Calculated properties

* HfZrO4 (space group Pc), Sr on Hf's site, net spin 2 μB at charge +2 and 1 μB at charge +1: r2SCAN (remark: the same atoms are lower as another defect; the host also self-traps holes; from an extrapolated curve; such barriers missed their lab check, and real ones can be far lower) classical barrier for hole capture at charge state +1 (configuration-coordinate diagram) 0.23 eV, Marcus hole-capture barrier, q = +1 0.23 eV
* diamond cubic Si (space group #227), Zn–Ge complex (Zn_{Si}–Ge_{Si}), spin-polarized, total moment 2 μB at charge state 0 and 1 μB at charge state -1: HISS (remark: the spin is unsure; from an extrapolated curve; such barriers missed their lab check, and real ones can be far lower) classical electron-capture energy barrier from the crossing of the configuration-coordinate curves, initial charge 0 0.84 eV, classical barrier for hole capture at charge state -1 (configuration-coordinate diagram) 0.19 eV
* beta-Ga2O3, H–N complex (H_{i}–N_{O}), 3-fold Ga-coordinated O site, mean distance 1.87 Å, total magnetic moment 1 μB for q = +1 and 0 μB for q = 0, metastable configuration for q = +1: HSE06 (remark: one charge is never the lowest (negative U); the host also self-traps holes; from an extrapolated curve; such barriers missed their lab check, and real ones can be far lower) classical barrier for hole capture at charge state 0 (configuration-coordinate diagram) 0.13 eV, Marcus hole-capture barrier, q = 0 0.17 eV
* monoclinic ZrO2 (space group #14), O self-interstitial (O_{i}), spin-polarized, total moment 0 μB at charge state 0 and 1 μB at charge state -1: HISS (remark: a lower electronic state was found; one charge is never the lowest (negative U); one vibration describes it poorly; from an extrapolated curve; such barriers missed their lab check, and real ones can be far lower) classical electron-capture energy barrier from the crossing of the configuration-coordinate curves, initial charge 0 0.23 eV, electron capture barrier from Marcus theory (initial charge state 0) 0.11 eV